DFT results

C2/m β-Ga₂O₃ as a free-standing (100) film of 6 cation layers, 2×1 periodicity, unpassivated, In substituted for Ga at 1 per 35 Å² cell in cation layer 1 from the surface, orientation indexed to a = 12.2 Å, b = 3.0 Å, c = 5.8 Å by r²SCAN on r²SCAN+rVV10 geometries (remark: the same calculation in r2SCAN+rVV10 missed its lab check) → E_seg of In from mid-film, negative = favorable -0.395 eV per In
7-cation-layer free-standing (0001) slab of hexagonal wurtzite ZnO (P63mc), 2×2 cell, with 2 × (OH⁻ added on the positive face and H⁺ added on the negative face), doped with 1 In for Zn and 1 N for O per 36 Å² cell, dopants in the outermost cation layer at the polarization's positive face by r²SCAN on r²SCAN+rVV10 geometries (remark: the same calculation in r2SCAN+rVV10 missed its lab check) → E_seg of In from mid-film, negative = favorable -1.096 eV per In